With PBE0, we obtain for TlFeF6 (R-3) a ΔEf of -2.27 eV per atom.
With r2SCAN+rVV10, we obtain for BaBiO2Cl (Cmcm) a ΔEf of -2.31 eV per atom.
Calculations on ZrOsIrGa (F-43m) with r2SCAN meta-GGA yield a ΔEf of -0.60 eV per atom.
With r2SCAN meta-GGA, we obtain for ScRhSi2 (Cmcm) a ΔEf of -0.90 eV per atom.
Calculations on Na2CdGe2S6 (Cc) with r2SCANh yield a ΔEf of -0.84 eV per atom.
Calculations on KRh2Ge2 (I4/mmm) with r2SCAN meta-GGA yield a ΔEf of -0.51 eV per atom.
Calculations on Mn2OCl2 (P-3m1) with r2SCAN meta-GGA yield a ΔEf of -1.62 eV per atom.
With r2SCAN+rVV10, we obtain for MgP4 (magnesium tetraphosphide) (P21/c) a ΔEf of -0.40 eV per atom.
Calculations on LiFe2F6 (C2) with r2SCAN+U yield a ΔEf of -2.73 eV per atom.
Calculations on LuMn4P2 (P42/mnm) with r2SCAN meta-GGA yield a ΔEf of -0.72 eV per atom.
Calculations on pyrochlore Ca2Os2O7 with HSE06 hybrid DFT yield a ΔEf of -1.82 eV per atom.
With r2SCAN meta-GGA, we obtain for TiTa5Be2B (Fmm2) a ΔEf of -0.30 eV per atom.